At the r2SCAN level, rhombohedral Sc3Rh4Hg(11-20) (space group R-3m) shows a surface energy of 1.66 J/m2.
According to r2SCAN, monoclinic CaPb2RuO6(11-1) (space group P21/c) has a surface energy of 0.66 J/m2.
At the r2SCAN+rVV10 level, monoclinic In3SbTe3(201) (space group Cm) shows a surface energy of 0.42 J/m2.
According to r2SCAN, orthorhombic LiTaO3(001) (space group Pnma) has a surface energy of 0.99 J/m2.
According to r2SCAN, ZrSi2-type LuGe2(010) has a surface energy of 1.07 J/m2.
According to r2SCAN, orthorhombic Zr3GeSi(100) (space group Cmmm) has a surface energy of 2.16 J/m2.
According to r2SCAN, monoclinic RbO3(100) (space group P21/c) (remark: may be polar) has a surface energy of 0.19 J/m2.
According to r2SCAN, hexagonal SrGa2O4(11-22) (space group P63) has a surface energy of 1.20 J/m2.
According to r2SCAN, the (013) surface of WNi2 (space group Immm) (no spin) has a surface energy of 2.96 J/m2.
According to r2SCAN, cubic Ti2MoIr(111) (space group Fm-3m) has a surface energy of 2.91 J/m2.
At the r2SCAN level, trigonal TaMn3(10-11) (space group P3m1) shows a surface energy of 2.46 J/m2.
According to r2SCAN+rVV10, the (112) surface of scheelite-type AgTcO4 (space group I41/a) has a surface energy of 0.41 J/m2.
At the r2SCAN level, triclinic Zr7O11N2(-112) (space group P1) shows a surface energy of 1.16 J/m2.
At the r2SCAN level, rhombohedral Zr3TaFe8(11-23) (space group R3m) shows a surface energy of 2.59 J/m2.
At the r2SCAN+rVV10 level, monoclinic Ti2Si2O7(110) (space group C2/m) shows a surface energy of 0.94 J/m2.
At the r2SCAN+rVV10 level, tetragonal Cu6TaNbTe8(001) (space group P-4m2) (remark: may be polar) shows a surface energy of 0.64 J/m2.
At the r2SCAN level, zircon LuVO4(100) shows a surface energy of 0.68 J/m2.
According to r2SCAN, tetragonal ZrW7(201) (space group P4/mmm) has a surface energy of 3.46 J/m2.
According to r2SCAN, orthorhombic Au2GeO3(311) (space group Cmc21) has a surface energy of 0.59 J/m2.
According to r2SCAN, the (011) surface of Co2Si3 (space group Pcca) (no spin) (remark: perhaps lowered by a distortion) has a surface energy of 1.36 J/m2.
According to r2SCAN+D4, orthorhombic YSe5(021) (space group Cmcm) has a surface energy of 0.19 J/m2.
At the r2SCAN+rVV10 level, hexagonal Ba3As2P(10-11) (space group P-62m) shows a surface energy of 0.72 J/m2.
According to PBEsol, the (107) surface of Ba3Au4Sn4 (space group Immm) has a surface energy of 0.64 J/m2.
At the r2SCAN level, orthorhombic LaGeH(131) (space group Cmcm) shows a surface energy of 0.92 J/m2.
According to r2SCAN, the (311) surface of cubic GeTe (space group Fm-3m) (remark: perhaps lowered by a distortion) has a surface energy of 0.24 J/m2.
According to r2SCAN, tetragonal KFeO2(102) (space group I-42d) has a surface energy of 1.06 J/m2.
According to r2SCAN+rVV10, tetragonal BaPbCl2F2(111) (space group P4mm) has a surface energy of 0.50 J/m2.
According to r2SCAN, the (110) surface of eta-AuSn4 (space group Ccce) (remark: perhaps lowered by a distortion) has a surface energy of 0.42 J/m2.
According to r2SCAN+rVV10, tetragonal Cs4O(301) (space group I41/amd) has a surface energy of 0.09 J/m2.
According to r2SCAN, the (10-14) surface of Mg3Fe8Cd (space group R3m) has a surface energy of 1.63 J/m2.
At the r2SCAN level, cubic ScNi4In(111) (space group F-43m) (no spin) shows a surface energy of 1.87 J/m2.
According to PBEsol, the (201) surface of Ti3Si (space group P42/n) has a surface energy of 2.27 J/m2.